{"formula": "AlGa2InO6", "sg": "R3", "case": "uniaxial strain ε = -3% along [1-100]", "xc": "MACE-MPA-0 (machine-learned potential)", "E_strained − E_unstrained [meV per atom]": 7.458, "longitudinal stress in uniaxial tension (+) or compression (−) [GPa]": -7.776}